PET-OMat-S (machine-learned potential) gives Eu2ZnCu3Ga4 in Cm a volume of 18.7 Å³/atom. DFT (PBEsol) predicts that tetragonal Rb4IrO4 in I4/m, tetragonal (remark: not the ground state) has a bulk modulus of 25 GPa.